With ωB97X-D3(BJ), we obtain for gaseous MgCl(NCO)⁻ (doublet, anion of: chloro(isocyanato)magnesium) a Hirshfeld charge on the Mg atom of 0.11 e, a Hirshfeld charge on the Cl atom of -0.50 e, a Hirshfeld charge on the isocyanato ligand of -0.61 e, a Hirshfeld spin population on the Mg atom of 0.89, a Hirshfeld spin population on the Cl atom of 0.06 and a Hirshfeld spin population on the isocyanato ligand of 0.06.
With ωB97X-D3(BJ), we obtain for gaseous Mg(allyl)2⁻ (doublet, rearranged, anion of: bis(allyl)magnesium) a Hirshfeld charge on the Mg atom of 0.09 e and a Hirshfeld spin population on the Mg atom of 0.80.
Calculations on gaseous MgI⁻ (singlet, anion of: magnesium monoiodide) with ωB97X-D3(BJ) yield a Hirshfeld charge on the Mg atom of -0.40 e and a Hirshfeld charge on the I atom of -0.60 e.
With ωB97X-D3(BJ), we obtain for gaseous MgCl(OtBu)⁺ (doublet, cation of: (tert-butoxo)chloromagnesium) a Hirshfeld charge on the Mg atom of 0.87 e, a Hirshfeld charge on the Cl atom of -0.29 e, a Hirshfeld charge on the tert-butoxo ligand of 0.42 e, a Hirshfeld spin population on the Mg atom of 0.02, a Hirshfeld spin population on the Cl atom of 0.00 and a Hirshfeld spin population on the tert-butoxo ligand of 0.98.
Calculations on gaseous Mg(NCO)2⁻ (doublet, anion of: bis(isocyanato)magnesium) with ωB97X-D3(BJ) yield a Hirshfeld charge on the Mg atom of 0.21 e, a Hirshfeld charge on each isocyanato ligand of -0.60 e, a Hirshfeld spin population on the Mg atom of 0.89 and a Hirshfeld spin population on each isocyanato ligand of 0.06.
Calculations on gaseous Mg(OMe)⁺ (singlet, cation of: methoxomagnesium) with ωB97X-D3(BJ) yield a Hirshfeld charge on the Mg atom of 1.29 e and a Hirshfeld charge on the methoxo ligand of -0.29 e.
With ωB97X-D3(BJ), we obtain for gaseous MgCl(OSiMe3) (name: chloro(trimethylsiloxo)magnesium) a Hirshfeld charge on the Mg atom of 0.78 e, a Hirshfeld charge on the Cl atom of -0.36 e and a Hirshfeld charge on the trimethylsiloxo ligand of -0.42 e.